Simulation summary

Within r2SCAN, a two-dimensional crystal of WSSe (under an in-plane biaxial strain of +1.6%) is found to have an energy relative to the unstrained structure of 7.962 meV/atom and an avg. in-plane σ2D (tension > 0) of 2.602 N/m. Li2TaNbO6 in C2, no. 5 ((100) biaxial strain, ε = -0.5%) was studied in PBEsol, where its energy relative to the unstrained structure equals 0.437 meV/atom and its half-trace of the in-plane stress tensor (compression negative) equals -0.689 GPa. Ir2PtNiSi4 in Pm, no. 6 (+3% strain applied along the [001] axis) was studied in SevenNet-0 (machine-learned potential), where its energy relative to the unstrained structure equals 3.284 meV/atom and its uniaxial tensile stress (negative in compression) equals 2.683 GPa. Within MACE-MPA-0 (machine-learned potential), yavapaiite-type BaMoP2O8 (-2% strain applied along the [001] axis) is found to have an energy relative to the unstrained structure of 1.344 meV/atom and a uniaxial tensile stress (negative in compression) of -1.410 GPa. Within PET-OMAD-S (machine-learned potential), ZrTi2FeNi2 in P21/m, no. 11 ((001) biaxial strain, ε = -1%) is found to have an energy relative to the unstrained structure of 1.964 meV/atom and a half-trace of the in-plane stress tensor (compression negative) of -2.229 GPa. Hf5NbN6 in C2/m, no. 12 (-2% strain applied along the [100] axis) was studied in MACE-MPA-0 (machine-learned potential), where its energy relative to the unstrained structure equals 4.857 meV/atom and its uniaxial tensile stress (negative in compression) equals -6.828 GPa. Within PBEsol, Rb2AgInBr6 in Fm-3m, no. 225 ((001) biaxial strain, ε = +1.2%) is found to have an energy relative to the unstrained structure of 1.154 meV/atom and a half-trace of the in-plane stress tensor (compression negative) of 0.528 GPa. cubic zinc sulfide ((001) biaxial strain, ε = +2%) was studied in PET-OMAD-S (machine-learned potential), where its energy relative to the unstrained structure equals 4.148 meV/atom and its half-trace of the in-plane stress tensor (compression negative) equals 1.723 GPa. Within PBE+D3(BJ), ZrSn4S8Se2 in P3m1 (+1% biaxial strain in the (0001) plane) is found to have an energy relative to the unstrained structure of 1.950 meV/atom and a half-trace of the in-plane stress tensor (compression negative) of 1.384 GPa. ReMoO6 in Cmmm, no. 65 ((100) biaxial strain, ε = -1.5%) was studied in PET-MAD-S 1.6 (machine-learned potential), where its energy relative to the unstrained structure equals 9.545 meV/atom and its half-trace of the in-plane stress tensor (compression negative) equals -7.195 GPa. hcp silver in P63/mmc, no. 194 ((0001) biaxial strain, ε = -1.5%) was studied in PET-OMat-S (machine-learned potential), where its energy relative to the unstrained structure equals 3.425 meV/atom and its half-trace of the in-plane stress tensor (compression negative) equals -2.303 GPa. ordered In0.6Ga0.4As in I-4m2, no. 119 ((100) biaxial strain, ε = -0.5%) was studied in GFN1-xTB (tight binding), where its energy relative to the unstrained structure equals 0.353 meV/atom and its half-trace of the in-plane stress tensor (compression negative) equals -0.436 GPa. Within r²SCAN+rVV10, PtNiSi2 in Pmc21, no. 26 (-2% strain applied along the [010] axis) (remark: doubtful: it includes the strain energy of another functional's geometry) is found to have an energy relative to the unstrained structure of 0.315 meV/atom. Within PBE+D3(BJ), hexagonal La2O3 in P-3m1 (+1% biaxial strain in the (0001) plane) is found to have an energy relative to the unstrained structure of 2.303 meV/atom and a half-trace of the in-plane stress tensor (compression negative) of 2.211 GPa. Within GFN1-xTB (tight binding), Ga3AlP3Sb in P3m1, no. 156 (+3% equibiaxial strain in (10-10), other strain components zero) is found to have an energy relative to the unstrained structure of 19.82 meV/atom and a half-trace of the in-plane stress tensor (compression negative) of 4.244 GPa. monoclinic aluminum niobate (-1.2% strain applied along the [100] axis) was studied in MACE-MPA-0 (machine-learned potential), where its energy relative to the unstrained structure equals 0.985 meV/atom and its uniaxial tensile stress (negative in compression) equals -2.172 GPa.